Calculations on gaseous Nb(NMe2)2⁺ (cation of: bis(dimethylamido)niobium) with ωB97M-V//ωB97X-D3(BJ) yield a spin multiplicity of the lowest electronic state of 3. With r²SCAN+rVV10, we obtain for a free-standing (111) film of 5 cation layers cut from monoclinic (P21/c) Hf0.5Zr0.5O2 (Hf and Zr in alternate planes, 2×1 cell, bare) (remark: not checked against measurements) a mean cation–anion bond length in cation layer 1 (numbered from the surface, average of the two faces) of 2.107 Å, a mean cation–anion bond length in cation layer 2 (numbered from the surface, average of the two faces) of 2.130 Å and a mean cation–anion bond length in cation layer 3 (numbered from the surface, average of the two faces) of 2.131 Å. With scalar-relativistic CCSD(T), we obtain for an isolated Be⁰–Ag⁰ atom pair (ΔE = E$_{pair}$ − ΣE_atom, lowest electronic state identified) (remark: not checked against measurements) an energy relative to the separated atoms at R = 0.9 Å of 54.06 eV, an energy relative to the separated atoms at R = 1 Å of 33.15 eV, an energy relative to the separated atoms at R = 1.1 Å of 20.66 eV, an energy relative to the separated atoms at R = 1.2 Å of 12.98 eV, an energy relative to the separated atoms at R = 1.3 Å of 8.091 eV and an energy relative to the separated atoms at R = 1.4 Å of 4.892 eV. With HSE, we obtain for interstitial H in a TiN(001)/a-Al$_2$O$_3$/TiN(001) stack (depth in electrode 3.6 Å (from interface 2), sheet density 8.6×10¹³ cm⁻²) (remark: one site in one model; only its sign was checked against measurements) a shift of the metal/oxide barrier for electrons (positive toward higher effective work function) of 0.02 eV. With ωB97X-D3(BJ), we obtain for gaseous TiF3(NH2) (name: amidotrifluorotitanium) a ZPE of 0.863 eV, a minimum harmonic frequency ω$_{min}$ of 72 cm-1 and a highest harmonic frequency of 3673 cm-1. Calculations on lone sodium adatom on suspended monolayer 1H-WSe$_2$ with a tungsten monovacancy with rev-vdW-DF2 on r²SCAN+rVV10 geometries (remark: not checked against measurements; a trap on the path costs more to leave; from below, a trap on the path costs more to leave; leaving the opening costs more) yield an E$_a$ for penetration of the sheet from above, from the landing site of 1.06 eV and a ΔE‡ for upward passage through the sheet, relative to the landing site on the lower face of 1.07 eV. With RPBE//r²SCAN+rVV10, we obtain for the ligand transfer F* + AlCl(CH3)2 → Cl* + AlF(CH3)2, which hands Cl to a top Hf atom (originally bonded to 5 F and 3 O; already with 1 Cl in place of as many F) on fluorinated (-111) facet of m-HfO$_2$ carrying 18.3 F per square nanometre (in-plane supercell area: 1.31 nm2) (remark: r2SCAN+rVV10 missed its lab check on barriers; a lower path may exist; the starting surface has a lower form; the surface is metastable, as it has a lower form) a forward activation barrier starting from the adsorbed reactant of 1.05 eV, an energy of the transition state relative to the isolated reactants of 1.02 eV and a reverse activation barrier relative to the adsorbed products of 0.25 eV. With rev-vdW-DF2 on r²SCAN+rVV10 geometries, we obtain for the reaction Si-C + HF → Si-F + H-C of one molecule with one Si-C bond in hydrogenated amorphous silicon carbide (SiC:H) with 42% H (modelled as Si40C44H60) (at one 1.91 Å bond picked for a low product, with the attacked Si bonded to 1 H and 3 C, and the leaving C to 1 H and 3 Si at angles of 101°, 103° and 131° to the bond) (remark: not checked against measurements; the glass is a bond-switching model) a pre-reactive complex energy relative to the separated reactants (free molecule and empty glass) of -0.21 eV. With ωB97M-V without VV10//ωB97X-D3(BJ), we obtain for gaseous TeHMe (name: hydrido(methyl)tellurium) a permanent electric dipole moment of 1.13 D. Calculations on O on N's site in wurtzite AlN (P63mc) (charge -1, O relaxed off the site, no free-carrier scattering, 1e20 defects/cm³, 300 K, relaxation-time approximation) with r²SCAN + T-matrix and Boltzmann transport (remark: this method missed its lab check on dopants that give free carriers; the defect's scattering is probably a little low) yield a 50% accumulation frequency of the lattice thermal conductivity of 6.0 THz and a phonon mean free path Λ corresponding to a normalized cumulative thermal conductivity of 50% of 74 nm. Calculations on aqueous-phase Si–C scission by F⁻ in the Si(OH)$_2$F-CH$_2$SiH$_3$ cluster model of SiC or SiCO (3 extra explicit H2O, [etchant] = 1 M, associative pathway) with LC-ωPBE-D3(BJ)/SMD//B3LYP-D4 (remark: this method missed its lab check; the change with temperature is unreliable) yield a common logarithm of the transition-state theory (TST) rate per bond per second in 1 molar etchant at 80 °C of -12.9. Calculations on the reaction HF* → F* + H* on Mo(110) precovered with 10.7 F per nm² (1.12 nm² cell) with rev-vdW-DF2 (remark: this method missed its lab check on clean surfaces' barriers; the layer has a lower arrangement that the search missed; the layer rearranges into a higher form than its reference, and a lower one may exist; any barrier to entering the layer is left out) yield a transition-state energy referenced to the vapour-phase reactant of -0.04 eV.